DFT results

[r²SCAN] amorphous oxide of Ga and Zn in the atomic ratio 1:2, O atom (bonded to 1 Ga and 2 Zn; 2.83 Å from the defect) at an O vacancy with one H 2.1 Å away (charge +1; as H on metal; the missing O was bonded to 3 Ga; the metals nearest to the vacant site are Ga at 1.9 Å, Ga at 2.2 Å, Ga at 2.4 Å, Zn at 2.6 Å and Zn at 2.7 Å) (remark: not checked against measurements; a learned potential made the glass; without the cell's charged background, about 0.2 eV higher per unit of positive charge; with the core hole its sign may differ): initial-state O 1s core-level binding energy shift relative to the O average in the defect-free film = -0.23 eV, initial-state oxygen 1s core-electron binding energy minus that of the same atom without the defect = 0.47 eV
[r2SCAN+rVV10] arsenic substituted on an Si site at the coincidence interface of Pnma NiSi(010) with bilayer graphene, substituting for Si 1.6 Å from the interface plane, one solute atom per 1.13 nm², matched at 4:21 surface cells, rotated by 12.6°, graphene strained by 2.4% and 1% (remark: not checked against measurements; an idealized interface, with no sites tried inside the graphene): energy change on moving the solute from a substitutional site in bulk NiSi to the segregation site = -0.97 eV
[r2SCAN+rVV10] adsorbate-free W(110), band of the bend of CH bonded to two C and Ru (mixed with the C-C stretch of CH bonded to two C and Ru; the 3rd highest in wavenumber of 6 such; 2 modes per cell) at the reacting site after the step RuCp2 → Ru(C5H5)* + C5H5*, simulation cell of 1.1 nm² (remark: not checked against measurements; the product may have lower forms): IR intensity per cell with the field normal to the surface = 0.2 km/mol
[TASK on r2SCAN geometries] Br:CdS in the wurtzite (P6₃mc) structure at [Br] = 5.5×10²⁰ cm⁻³, i.e. 2.78% of the S sites, periodically repeated neutral impurity, at the pure host's r2SCAN+rVV10 lattice constants, SOC not included (remark: not checked against measurements): Fermi level referenced to the CBM in the charged, jellium-compensated undoped cell with as many conduction electrons = 0.829 eV
[transition-state theory on r2SCAN+rVV10] isolated Nb adatom at the A-type step (square microfacet) of Re(0001) (remark: this method missed its lab check on barriers): per-path rate constant for adatom hopping on the terrace at 25 °C = 6.7e+06 s⁻¹, per-path rate constant for adatom hopping on the terrace at 100 °C = 8.9e+07 s⁻¹, per-path rate constant for adatom hopping on the terrace at 250 °C = 1.7e+09 s⁻¹, per-path rate constant for adatom hopping on the terrace at 400 °C = 8.6e+09 s⁻¹
[r²SCAN] one Sn atom incorporated in the a-SiC:H network with 42% H, for q = 0, averaged over cells with only the lowest-energy site of each counted (remark: not checked against measurements; the glass is a bond-switching model): insertion energy relative to bulk Sn = 1.79 eV, incorporation energy relative to an isolated Sn atom = -1.34 eV
[HSE06 ΔSCF on r2SCAN geometries] amorphous In-Ga-Zn oxide (In:Ga:Zn = 2:1:2), metal atom (of those within 4 Å) whose 1s level changes most at interstitial H (charge +1) (remark: not checked against measurements; a learned potential made the glass; some sites aren't minima in HSE06; some sites include a lasting rearrangement of the glass): dispersion (1 s.d.) of zinc 2p core-level shifts among the 14 such sites occupied by zinc = 0.37 eV
[r²SCAN] grain boundary diffusion of Mg along the Σ7 (321)[-111] symmetric tilt boundary in fcc Rh (remark: this method missed its lab check): energy barrier for migration along [-111] of the pair formed by Mg on a Rh site and a Rh vacancy = 1.25 eV, energy barrier for migration along [1-45] of the pair formed by Mg on a Rh site and a Rh vacancy = 1.59 eV, E_m^[-111] (Mg interstitial/interstitialcy) = 1.55 eV, E_m^[1-45] (Mg interstitial/interstitialcy) = 1.55 eV
[r2SCAN+rVV10] α-quartz SiO2(0001) surface with 9.7 geminal silanols/nm², band of the umbrella of CH3 bonded to Si (3 modes per cell) at the reacting site after the step O-H* + SiMe3(NMe2) → O-SiMe3* + HNMe2, simulation cell of 1.4 nm² (remark: such values missed their lab check in r2SCAN+rVV10; the product may have lower forms): intensity-weighted band center in the harmonic approximation = 1267 cm-1, vibrational wavenumber in the harmonic approximation with hydrogen exchanged for deuterium = 1012 cm-1
[rev-vdW-DF2 with HSE06 band edges] alpha-bismuth(III) selenide, substitutional N on the Se site (NSe), substitutional on Wyckoff site 6c, surrounded by 3 bismuth atoms at a mean 2.85 Å, atoms taken from and returned to the pure elements (remark: not checked against measurements): defect formation energy at mid-gap = 2.73 eV, defect charge state q (E_F at midgap) = -1 e
[HSE06] Mo-site Y paired with a neighbouring Se vacancy in free-standing ML 2H-MoSe2 (remark: such sites, shapes and spins missed their lab check): d_NN(Y–Se), q = +1 = 2.71 Å, net atomic charge of Y from Bader analysis, charge state +1 = 1.76 e, d_NN(Y–Se), q = 0 = 2.73 Å, net atomic charge of Y from Bader analysis, charge state 0 = 1.75 e, d_NN(Y–Se), q = -1 = 2.71 Å, net atomic charge of Y from Bader analysis, charge state -1 = 1.73 e
[r2SCAN molecular dynamics] antimony(III) telluride, primary knock-on tellurium atom, tetradymite structure, 6 bonded Sb neighbours, 140-atom simulation cell, 0 K, lattice from r2SCAN+rVV10, PKA velocity along [0.66 -1 0.34 -0.02], misaligned 48° from the nearest bond direction, straight-line closest approach 0.9 Å to the Te atom 4.2 Å downstream (remark: not checked against measurements; from the kinematics of one head-on collision with a free atom): lowest Xe ion impact energy that can deliver the threshold recoil for any residual damage = 15.0 eV, electron beam energy threshold for any lasting displacement damage = 563 keV
[r²SCAN] amorphous oxide of In and Zn in the atomic ratio 1:1, O atom (bonded to 2 In and 1 Zn; 3.00 Å from the defect) at interstitial H (charge -1; as H on metal; nearest metals In at 1.8 Å, In at 2.7 Å, Zn at 2.9 Å, In at 2.9 Å and Zn at 3.5 Å) (remark: not checked against measurements; a learned potential made the glass; the structure isn't a minimum in HSE06; usually not the lowest form at this charge; without the cell's charged background, about 0.2 eV higher per unit of positive charge; with the core hole its sign may differ): initial-state O 1s core-level binding energy shift relative to the O average in the defect-free film = -0.25 eV, initial-state oxygen 1s core-electron binding energy minus that of the same atom without the defect = 0.05 eV
[r2SCAN+rVV10//rev-vdW-DF2] solid Mn(C17H23)2 (C17H23 has SMILES CC(C)(C)c1c[c-](C(C)(C)C)c2ccccc12), 4 formula units per primitive cell of the P21/c molecular crystal (remark: the same calculation in rev-vdW-DF2 missed its lab check on differences between like compounds): sublimation energy at 0 K without ZPE = 165.4 kJ mol⁻¹, ΔH_subl at 298 K (est., static energy less 2RT) = 160.4 kJ mol⁻¹
[LDA] HfO2 (polar orthorhombic, No. 29) doped with Al on 3.12% of cation sites and H on 1.56% of anion sites, zero external stress, single Hf31AlO63H SQS cell, concerted ferroelectric switching by O migration across the cation layers via Pbcm (remark: not checked against measurements): ferroelectric switching energy barrier = 155.5 meV per formula unit, energy difference between the reversed and initial states at fixed dopant positions = 18.3 meV per formula unit, switched charge density along c divided by two (P_s) = 69.5 μC cm⁻²
[RPBE//rev-vdW-DF2] reaction MoCp2Cl2* → Mo(cyclo[CCHCHCHCH])CpCl2* + H* on Mo(110) precovered with 9.1 NH per nm², A = 1.75 nm² (remark: the layer has a lower arrangement that the search missed; the layer rearranges into a higher form than its reference, and a lower one may exist; the barrier may be too low, as DFT didn't follow the whole path; it binds differently on the clean surface): ΔΔE_TS (covered − clean, each vs. gas phase) = 2.38 eV
[r2SCAN on HSE06 geometries] silicon-I, Sn–Se defect pair (SnSi–SeSi), charge +1, spin 1/2, about C3v symmetry, nucleus: Si with 3 Si at 2.34 Å and 1 Se at 2.51 Å, with the most spin, mean of 3 alike (remark: probably depends on the cell's size; the isotropic part lacks core polarization): isotropic part of the ²⁹Si hyperfine tensor = -36.3 MHz, axial component b of the ²⁹Si hyperfine tensor (A∥ = a + 2b) = -14.3 MHz
[HSE06] anatase titanium dioxide, substitutional Mo on the Ti site (MoTi), atoms exchanged with reservoirs of the pure elements (remark: a hybrid suits this metal reservoir poorly; not checked against measurements): defect formation energy at the valence band maximum (q = +2) = -1.51 eV, defect formation energy at the valence band maximum (q = +1) = 1.30 eV
[rev-vdW-DF2] the reaction Co(CH3C(O)CHC(CH2)O)(acac)2* → Co(acac)2* + CH3C(O)CHC(CH2)O* on Co(0001), acac: acetylacetonate (remark: this method puts whole depositions too far uphill): ΔE_rxn (species adsorbed separately) = -0.42 eV
[r2SCAN+rVV10] fluorinated rutile SnO2(110), with 9.3 F per nm², reaction Sn(tfac)2* + F* + Htfac(g) → Sn(tfac)3* + HF(g) (tfac = trifluoroacetylacetonate) at a top Sn atom (originally bonded to 5 O and 1 F), 1.29 nm² cell (remark: not checked against measurements; a state may be metastable; crowded by its periodic images; sensitive to the slab's thickness): reaction energy of the ligand uptake step = -0.08 eV
[r2SCAN+rVV10 with HSE06 band edges] greenockite (cadmium sulphide), substitutional Ca on the Cd site (CaCd): only stable charge state q = 0.00 e
[PBEsol on r2SCAN geometries] Ni2Al3 in P-3m1, Ga migration by the vacancy mechanism, on Al's site, paired with a vacancy of Al (remark: the same calculation in r2SCAN missed its lab check; an upper bound): diffusion activation energy at constant vacancy concentration = 0.56 eV
[HSE06 on r2SCAN geometries] amorphous In-Ga oxide (In:Ga = 1:1), O atom (bonded to 3 In; to 4 In without the defect; 1.53 Å from the defect) at an O vacancy holding one H (charge -1; as H on metal; the missing O was bonded to 3 In and 1 Ga; nearest metals Ga at 1.9 Å, In at 2.4 Å, In at 2.6 Å, In at 2.7 Å and In at 3.1 Å) (remark: such values missed their lab check; a learned potential made the glass; it may ionize in a larger cell; metals trap two of the electrons, and in HSE06 such forms are almost never as stable as charge +1; includes a lasting rearrangement of the glass): ¹⁷O NMR quadrupolar coupling parameter C_Q = 5.04 MHz
[RPBE at r2SCAN's lattice] hafnia in Pca21, No. 29, Y–N defect pair (YHf–NO), charge 0, at a 3-fold site of O, C1 symmetry, local vibrational mode: the only one (remark: its lab check passed, but had no case like this; may lie within the host's longitudinal optical band): vibrational frequency in the harmonic approximation = 798 cm-1